Formula & Symmetry & Case & Method & Energy relative to the unstrained cell [meV/atom] & Mean in-plane stress, positive in tension [GPa] \\
\hline
ordered Cd$_{0.8}$Hg$_{0.2}$S$_{0.4}$Te$_{0.6}$ & No. 8 & -1% (100) biaxial strain & MACE-MPA-0 (machine-learned potential) & 1.176 & -0.585 \\